First-principles data

* Ru-for-Ni substitution at the Σ5 (310)[001] STGB of fluorite NiSi$_{2}$, A = 0.92 nm² per solute: RPBE (remark: not checked against measurements; the fracture surfaces are metastable; the cut leaves faces that lie above the crystal's plain ones) free-surface minus interface segregation energy per solute atom (Rice-Wang, negative = embrittling), with the most stable site on either fracture surface 0.23 eV
* Sn segregated at the Σ9 (114)[1$\bar{1}$0] symmetric tilt grain boundary in fcc Ir, A = 1.25 nm² per solute: DFT (r2SCAN) (remark: only its sign was checked against measurements; the parted cell's thin grains changed as it relaxed) free-surface minus interface segregation energy per solute atom (Rice-Wang, negative = embrittling), with the most stable site on either fracture surface -1.82 eV, work of separation with solute minus that without, per area (solute at the most stable site of either fracture surface) -0.23 J/m²
* interstitial nitrogen at the metastable variant of the coincidence interface of θ-phase CuAl$_{2}$(001) with Al termination and TaN(0001) with the WC structure and Ta termination, areal solute density 1/1.08 nm⁻², commensurate 3:15 surface cells, θ = 15°, ε(TaN) = 0.1%, -3.7%: DFT (r2SCAN) (remark: this method missed its lab check; an idealized interface, with no sites tried inside the TaN; the clean interface may be only metastable; it's nearly two separate defects in one place; may depend strongly on the coverage; the host has moments that may be an artifact; the conductor would break within itself first; the fracture surfaces are metastable) change in Griffith work of interfacial separation per solute atom (Rice-Wang, negative if embrittling), solute on the TaN fracture surface -0.77 eV, change in work of separation per unit area, solute on the TaN fracture surface -0.11 J/m²
* Rh-doped (10$\bar{1}$2)[1$\bar{2}$10] symmetric tilt GB in hcp Ru, A = 0.69 nm² per solute: RPBE (remark: only its sign in r2SCAN was checked against measurements) Rice-Wang change in cleavage work per impurity atom (negative when embrittling), impurity left in place on cleavage -0.07 eV
* Sn segregant at the N-terminated Ru(0001)/TiN(111) coincidence interface, areal solute density 1/1.01 nm⁻², commensurate 16:13 surface cells, θ = 13.9°, ε(TiN) = 0.3%, 0.3%: RPBE (remark: the same calculation in r2SCAN missed its lab check; an idealized interface, with no sites tried inside the TiN) Rice-Wang change in work of separation per solute atom, solute on the Ru fracture surface (negative if embrittling) -1.95 eV
* interstitial O at the coherent interface of C54 TiSi2(001) with O-terminated α-quartz SiO2(0001), one solute atom per 0.59 nm², matched at 1:1 surface cells, rotated by 0.1°, SiO$_{2}$ strained by -2.9% and -3.4%, with a the shortest axis and c the longest: RPBE (remark: the same calculation in r2SCAN missed its lab check; an idealized interface, with no sites tried inside the SiO2; the fracture surfaces are metastable; the host has moments that may be an artifact; the conductor would break within itself first; the bare oxygen-rich face may have a lower form) change in Griffith work of interfacial separation per solute atom (Rice-Wang, negative if embrittling), solute on the TiSi$_{2}$ fracture surface -1.50 eV
* interfacial Cr in the Ru(0001)/β-Si$_{3}$N$_{4}$(0001) coincidence-lattice supercell, areal solute density 1/1.58 nm⁻², commensurate 25:3 surface cells, θ = 30°, ε(Si$_{3}$N$_{4}$) = 2.6%, 2.6%: RPBE (remark: the same calculation in r2SCAN missed its lab check; an idealized interface, with no sites tried inside the Si3N4; the fracture surfaces are metastable) Rice-Wang change in work of separation per solute atom, solute on the Ru fracture surface (negative if embrittling) -0.09 eV
* Cu substituting for Si at the (103)[010] symmetric tilt grain boundary in C11b WSi2, one solute atom per 1.00 nm²: RPBE (remark: not checked against measurements) free-surface minus interface segregation energy per solute atom (Rice-Wang, negative = embrittling), with the most stable site on either fracture surface 0.76 eV
* Sn at the coincidence interface of Mo(110) with bcc Ta(110), one solute atom per 0.63 nm², matched at 9:8 surface cells, rotated by 19.5°, Ta strained by 1.1% and 1.1%: DFT (r2SCAN) (remark: this method missed its lab check; an idealized interface, with no sites tried inside the Ta; an atom of the conductor has entered the other material) Rice-Wang change in work of separation per solute atom, solute on the Mo fracture surface (negative if embrittling) -2.77 eV, W$_{sep}$(segregated) − W$_{sep}$(clean), solute on the Mo free surface -0.70 J/m²
* Y at the Σ13 (431) symmetric tilt grain boundary about [$\bar{1}$11] in bcc Mo, A = 1.01 nm² per solute: DFT-PBEsol (remark: only its sign in r2SCAN was checked against measurements) free-surface minus interface segregation energy per solute atom (Rice-Wang, negative = embrittling), with the most stable site on either fracture surface -1.53 eV
* Sb at the fcc Cu Σ13 (320)[001] symmetric tilt boundary, A = 0.69 nm² per solute: DFT-PBEsol (remark: only its sign in r2SCAN was checked against measurements) free-surface minus interface segregation energy per solute atom (Rice-Wang, negative = embrittling), with the most stable site on either fracture surface -1.16 eV
* Mo substituting for Si at the coincidence interface of Si-terminated CoSi2(111) with N-terminated WC-type TaN(0001), one solute atom per 0.86 nm², matched at 7:12 surface cells, rotated by 10.9°, TaN strained by -2.2% and -2.2%: DFT-PBEsol (remark: the same calculation in r2SCAN missed its lab check; an idealized interface, with no sites tried inside the TaN; a lower structure may exist; the clean interface may be only metastable; the conductor would break within itself first; the fracture surfaces are metastable) change in Griffith work of interfacial separation per solute atom (Rice-Wang, negative if embrittling), solute on the TaN fracture surface 0.22 eV
* interstitial F in the Σ11 (113)[1$\bar{1}$0] symmetric tilt GB of CaF2-structured CoSi$_{2}$, A = 0.94 nm² per solute: DFT-PBEsol (remark: not checked against measurements; it's nearly two separate defects in one place; on the faces it's nearly two separate defects; the fracture surfaces are metastable) Rice-Wang change in cleavage work per impurity atom (negative when embrittling), impurity left in place on cleavage -1.28 eV
* C substituting for Si at the coincidence interface of B20 CoSi(001) with bcc Ta(110), one solute atom per 1.15 nm², matched at 6:15 surface cells, rotated by 1°, Ta strained by 2.7% and -3.2%: RPBE (remark: the same calculation in r2SCAN missed its lab check; an idealized interface, with no sites tried inside the Ta; a lower structure may exist; a lower, rearranged form isn't counted; the interface was relaxed in a higher electronic state; the host has moments that may be an artifact; the conductor would break within itself first) Rice-Wang change in work of separation per solute atom, solute on the Ta fracture surface (negative if embrittling) -0.36 eV
* Ge at the Rh(111)/α-Al$_{2}$O$_{3}$(0001) coincidence interface with Al-terminated α-Al$_{2}$O$_{3}$, areal solute density 1/0.75 nm⁻², commensurate 3:1 surface cells, θ = 30°, ε(Al$_{2}$O$_{3}$) = -2.2%, -2.2%: DFT-PBEsol (remark: the same calculation in r2SCAN missed its lab check; an idealized interface, with no sites tried inside the Al2O3; the cell's two interfaces act on each other across the thin layer) Rice-Wang change in work of separation per solute atom, solute on the Rh fracture surface (negative if embrittling) -0.65 eV
* Sb solute at the Cu(111)∥bcc-Ta(110) CSL interface, areal solute density 1/0.78 nm⁻², commensurate 14:10 surface cells, θ = 10.2°, ε(Ta) = 3.1%, -2.7%: RPBE (remark: the same calculation in r2SCAN missed its lab check; an idealized interface, with no sites tried inside the Ta; the conductor would break within itself first) Rice-Wang change in work of separation per solute atom, solute on the Cu fracture surface (negative if embrittling) -0.88 eV
* Co substituting for Si at the coincidence interface of C54 TiSi2(001) with Ti-terminated TiN(111), one solute atom per 1.38 nm², matched at 7:19 surface cells, rotated by 4.2°, TiN strained by -3.1% and -3.6%, with a the shortest axis and c the longest: DFT-PBEsol (remark: the same calculation in r2SCAN missed its lab check; an idealized interface, with no sites tried inside the TiN; may depend strongly on the coverage; the host has moments that may be an artifact; the interface was relaxed in a higher electronic state; the conductor would break within itself first) change in Griffith work of interfacial separation per solute atom (Rice-Wang, negative if embrittling), solute on the TiSi$_{2}$ fracture surface -0.26 eV
* Mg at the coincidence interface of Ir(111) with Ta-terminated WC-type TaN(0001), one solute atom per 1.02 nm², matched at 16:13 surface cells, rotated by 13.9°, TaN strained by 2.7% and 2.7%: RPBE (remark: the same calculation in r2SCAN missed its lab check; an idealized interface, with no sites tried inside the TaN; the conductor would break within itself first) Rice-Wang change in work of separation per solute atom, solute on the Ir fracture surface (negative if embrittling) -0.63 eV
* Ni impurity at the coincidence-matched Rh(111)/bilayer-graphene heterointerface, one solute atom per 0.81 nm², matched at 13:16 surface cells, rotated by 13.9°, graphene strained by -1.6% and -1.6%: rev-vdW-DF2 (remark: the same calculation in r2SCAN missed its lab check; an idealized interface, with no sites tried inside the graphene) W$_{sep}$(with solute) − W$_{sep}$(clean) per solute atom (Rice-Wang, solute on the graphene fracture surface) 3.28 eV
* boron at the Σ17 (530)[001] symmetric tilt boundary of bcc W, A = 0.88 nm² per solute: RPBE (remark: only its sign in r2SCAN was checked against measurements) free-surface minus interface segregation energy per solute atom (Rice-Wang, negative = embrittling), with the most stable site on either fracture surface -0.01 eV
* Mo-site Cl substitution at the coincidence interface joining tetragonal MoSi$_{2}$(110) to TiN(001), areal solute density 1/1.06 nm⁻², commensurate 6:12 surface cells, θ = 1.7°, ε(TiN) = 2.7%, -3.8%: DFT-PBEsol (remark: the same calculation in r2SCAN missed its lab check; an idealized interface, with no sites tried inside the TiN; a lower, rearranged form on a fracture surface isn't counted) change in Griffith work of interfacial separation per solute atom (Rice-Wang, negative if embrittling), solute on the TiN fracture surface -2.44 eV
* P substituting for Si at the coincidence interface of Pnma NiSi(010) with Ta-terminated WC-type TaN(0001), one solute atom per 1.42 nm², matched at 5:19 surface cells, rotated by 7.4°, TaN strained by 3.5% and -3%: DFT-PBEsol (remark: the same calculation in r2SCAN missed its lab check; an idealized interface, with no sites tried inside the TaN; the conductor would break within itself first) change in Griffith work of interfacial separation per solute atom (Rice-Wang, negative if embrittling), solute on the NiSi fracture surface -0.55 eV
* interfacial Ru at coincident Ir(111)/w-AlN(000$\bar{1}$) (N-terminated), areal solute density 1/0.77 nm⁻², commensurate 4:3 surface cells, θ = 30°, ε(AlN) = 1%, 1%: RPBE (remark: the same calculation in r2SCAN missed its lab check; an idealized interface, with no sites tried inside the AlN; the fracture surfaces are metastable) Rice-Wang change in work of separation per solute atom, solute on the Ir fracture surface (negative if embrittling) -0.05 eV
* S replacing Ir at the coincidence interface of IrAl(110) with O-terminated α-quartz SiO$_{2}$(0001), areal solute density 1/1.27 nm⁻², commensurate 10:6 surface cells, θ = 0°, ε(SiO$_{2}$) = 1.4%, -0.6%: DFT (r2SCAN) (remark: this method missed its lab check; an idealized interface, with no sites tried inside the SiO2; the partner has distorted; the host has moments that may be an artifact; the fracture surfaces are metastable; the conductor would break within itself first; the bare oxygen-rich face may have a lower form) change in Griffith work of interfacial separation per solute atom (Rice-Wang, negative if embrittling), solute on the IrAl fracture surface -1.83 eV, change in work of separation per unit area, solute on the IrAl fracture surface -0.23 J/m²
* Cu substituting for Al at the coincidence interface of NiAl(110) with bcc Ta(110), one solute atom per 0.70 nm², matched at 2:3 surface cells, rotated by 0°, Ta strained by 0.1% and 0.1%: RPBE (remark: the same calculation in r2SCAN missed its lab check; an idealized interface, with no sites tried inside the Ta; the conductor would break within itself first) Rice-Wang change in work of separation per solute atom, solute on the Ta fracture surface (negative if embrittling) 1.00 eV
* grain-boundary N in bcc Ta, S3 (112)[1$\bar{1}$0] symmetric tilt boundary, A = 0.80 nm² per solute: DFT (r2SCAN) (remark: only its sign was checked against measurements; the host has moments that may be an artifact) free-surface minus interface segregation energy per solute atom (Rice-Wang, negative = embrittling), with the most stable site on either fracture surface 0.07 eV, work of separation with solute minus that without, per area (solute at the most stable site of either fracture surface) 0.01 J/m²
* Mn substituting for Ru at the Σ5 (210)[001] symmetric tilt grain boundary in CsCl-type RuAl, one solute atom per 1.19 nm²: DFT (r2SCAN) (remark: not checked against measurements; the host has moments that may be an artifact) free-surface minus interface segregation energy per solute atom (Rice-Wang, negative = embrittling), with the most stable site on either fracture surface -0.40 eV, work of separation with solute minus that without, per area (solute at the most stable site of either fracture surface) -0.05 J/m², surface binding energy of the solute with respect to a substitutional site in bulk RuAl, most stable site on either fracture surface, negative for binding -1.02 eV
* Nb segregant at the N-terminated Mo(110)/WC-type TaN(0001) coincidence interface, areal solute density 1/1.05 nm⁻², commensurate 15:14 surface cells, θ = 0.4°, ε(TaN) = 1.4%, -0.7%: DFT-PBEsol (remark: the same calculation in r2SCAN missed its lab check; an idealized interface, with no sites tried inside the TaN; the fracture surfaces are metastable) change in Griffith work of interfacial separation per solute atom (Rice-Wang, negative if embrittling), solute on the TaN fracture surface -1.80 eV
* Co replacing Si at the (211) twin in C11b-structured MoSi$_{2}$, A = 0.85 nm² per solute: DFT-PBEsol (remark: not checked against measurements) Rice-Wang change in cleavage work per impurity atom (negative when embrittling), impurity left in place on cleavage 2.17 eV
* Cu-for-Al substitution at the Al$_{3}$Sc(111)‖3C-SiC(111) (Si-terminated) coincidence interface, areal solute density 1/1.16 nm⁻², commensurate 4:13 surface cells, θ = 13.9°, ε(SiC) = 4.1%, 4.1%: DFT-PBEsol (remark: the same calculation in r2SCAN missed its lab check; an idealized interface, with no sites tried inside the SiC; the conductor would break within itself first; includes a transfer of charge that parted faces wouldn't have) change in Griffith work of interfacial separation per solute atom (Rice-Wang, negative if embrittling), solute on the SiC fracture surface 1.45 eV
* Sb occupying an interfacial Si site in the coincidence-matched Si-terminated NiSi$_{2}$(111)/Ta-terminated WC-type TaN(0001) heterostructure, areal solute density 1/0.88 nm⁻², commensurate 7:12 surface cells, θ = 10.9°, ε(TaN) = -1%, -1%: DFT-PBEsol (remark: the same calculation in r2SCAN missed its lab check; an idealized interface, with no sites tried inside the TaN; the conductor would break within itself first) change in Griffith work of interfacial separation per solute atom (Rice-Wang, negative if embrittling), solute on the NiSi$_{2}$ fracture surface -1.43 eV
* Zr at the Ir(111)‖3C-SiC(111) coincidence interface, SiC being Si-terminated, areal solute density 1/0.77 nm⁻², commensurate 4:3 surface cells, θ = 30°, ε(SiC) = 1.9%, 1.9%: DFT (r2SCAN) (remark: this method missed its lab check; an idealized interface, with no sites tried inside the SiC; the conductor would break within itself first; includes a transfer of charge that parted faces wouldn't have) change in Griffith work of interfacial separation per solute atom (Rice-Wang, negative if embrittling), solute on the SiC fracture surface 3.01 eV, change in work of separation per unit area, solute on the SiC fracture surface 0.63 J/m²